Calculated properties

Calculations on rhombohedral SbInSe3 [#161] with DFT-PBEsol (remark: doubtful) yield a static dielectric constant of 47.9.
Calculations on chalcopyrite AgAlSe2 (at a pressure of 0.5 GPa) with DFT-r2SCAN yield a static dielectric constant of 8.4.
With DFT-r2SCAN, we obtain for cubic Ta3NbCo4Si4 [#215] a static dielectric constant of 28.4.
With DFT-PBEsol, we obtain for SrCaO2 [R-3m] a static dielectric constant of 17.6.
Calculations on monoclinic Mg2CdZnSeS3 [#8] with DFT-PBEsol yield a static dielectric constant of 8.2.
With r2SCAN+D3(BJ), we obtain for orthorhombic Ba2SnS4 [#40] a static dielectric constant of 10.5.
Calculations on monoclinic CsRbAl2S4 [#5] with DFT-PBEsol yield a static dielectric constant of 8.7.
Calculations on monoclinic LaTe2 [#12] with DFT-PBEsol (remark: doubtful) yield a static dielectric constant of 27.0.
Calculations on monoclinic Sc2O2S [#15] with DFT-PBEsol yield a static dielectric constant of 31.8.
Calculations on monoclinic BeMg3SeTeS2 [#8] (+1.6% uniaxial deformation along [010]) with DFT-r2SCAN yield a static dielectric constant of 7.4.
Calculations on ScGaAl2N4 [Pm] with DFT-PBEsol yield a static dielectric constant of 10.8.
Calculations on monoclinic YInSc2Ga2N6 [#8] (fixed YInSc2Al2N6 cell) with DFT-PBEsol yield a static dielectric constant of 50.2.
Calculations on tetragonal CsCl2 [#139] with PBEsol+D4 yield a static dielectric constant of 9.1.
Calculations on tetragonal Li4OI2 [#139] with DFT-PBEsol yield a static dielectric constant of 11.0.
With DFT-r2SCAN, we obtain for tetragonal Ag2ZnSiTe4 [#82] (remark: doubtful) a static dielectric constant of 11.3.
Calculations on tetragonal HfTiN2O [#107] ((110) biaxial strain, ε = -1.6%) with DFT-PBEsol (remark: doubtful) yield a static dielectric constant of 23.9.